DFT results

At the r²SCAN level, the half-Heusler TiPtSn(111) surface [F-43m, No. 216] (Sn termination above Pt, from the bulk band edges) shows a valence band maximum below the vacuum level of 4.5 eV.

According to HSE, antisite iodine on the oxygen sublattice in Ra2B5O9I [Pnn2, No. 34] (site 4c at 0.06 0.28 0.42) has a (+1/0) donor level above the valence band of 4.01 eV, a (+1/0) donor level below the conduction band of 1.33 eV, a (0/-1) acceptor level above the valence band of 4.51 eV and a (0/-1) acceptor level below the conduction band of 0.84 eV.

According to r²SCAN, the ZrGeO4(101) surface [I4_1/a, No. 88] (O termination above Ge, O and O) has an occupied surface-state energy referenced to the valence band top of 0.78 eV and a scalar surface stress ½ Tr f (positive if tensile) of -1.0 N/m.

According to r²SCAN, the CaPtP(010) surface [Pmc2_1, No. 26] (P termination above Ca) has a surface relaxation Δz of the outer P atoms (relative to the slab center, outward positive) of 0.01 Å.

According to r²SCAN+U, the MnAlF5(001) surface [Cmcm, No. 63] (half a layer of AlF termination above 2 F, from the bulk band edges) has a valence band maximum below the vacuum level of 9.0 eV.

At the r²SCAN+U level, CaFeO3 [Pnma, No. 62] shows a cell volume per atom of 11 Å³/atom.

At the r²SCAN with HSE06 band edges level, an aluminum substitutional on titanium in Sr4Zr3TiO12 [P-1, No. 2] (remark: further charges may be stable) shows a zero-phonon line for electron capture in charge state 0 of 3.26 eV, a dFC (electron capture, initial charge state 0) of 1.27 eV, a mean energy of the phonons coupled to electron capture by a center of charge 0 of 54 meV, a HR factor S, lower limit (e⁻ capture, charge state 0) of 23.3, a classical barrier height Eb for radiationless electron capture at defect charge 0 of 0.78 eV and a vertical emission energy for radiative electron capture by the 0 state of 1.99 eV.

According to r²SCAN, a random mixed crystal of Ca0.375Sr0.625SiO3 [P-1, No. 2] has a ΔHf of -3.3 eV atom⁻¹.

According to r²SCAN, a dilute Al solute in NiCu7 [Fm-3m] (remark: it replaces Cu) has a ΔH_sol at saturation of 0.59 eV and a ΔV of 2.1 Å³ per solute atom.

At the r²SCAN+rVV10 with HSE06 band edges level, a zirconium substitutional on yttrium in YBiSe3 [P2_1/m, No. 11] shows an unpaired-electron count n_unp at a net charge of +1 of 0.00 and an unpaired-electron count n_unp at a net charge of 0 of 1.

At the r²SCAN level, the Dy2Al3Si2(001) surface [C2/m, No. 12] (half a layer of Al termination above Al and Dy) shows a workfunction of 4.4 eV.

At the r²SCAN with HSE06 band edges level, a vacancy on the sodium sublattice in Na2Li(NH2)3 [P4_2/m, No. 84] (site 2a at 0 0 0) (remark: further charges may be stable) shows a zero-phonon line for electron capture in charge state 0 of 2.66 eV, a dFC (electron capture, initial charge state 0) of 1.28 eV, a mean energy of the phonons coupled to electron capture by a center of charge 0 of 56 meV, a HR factor S, lower limit (e⁻ capture, charge state 0) of 22.8, a classical barrier height Eb for radiationless electron capture at defect charge 0 of 0.37 eV and a vertical emission energy for radiative electron capture by the 0 state of 1.38 eV.

According to r²SCAN+U, the CaMnF5(11-2) surface [C2/c, No. 15] (F termination above F and F) has a calculated surface bandgap Eg of 1.74 eV.

According to r²SCAN, the SrMgAu(100) surface [Pnma, No. 62] (Sr termination above Mg) has a scalar surface stress ½ Tr f (positive if tensile) of 1.1 N/m.

According to HSE, antisite boron on the sulfur sublattice in SrB2S4 [P2_1/c, No. 14] (site 4e at 0.47 0.2 0.06) (remark: further charges may be stable) has a (-1/-2) double acceptor level above the valence band of 2.89 eV and a (-1/-2) double acceptor level below the conduction band of 0.94 eV.

According to r²SCAN, a neutral Rh vacancy in TbRhSn [P-62m] (site 2d at 1/3 2/3 0.5, Rh-rich) has an unrelaxed formation energy E_f of 1.76 eV and a change in net magnetisation with 4f moments omitted of 0.0 Bohr magnetons.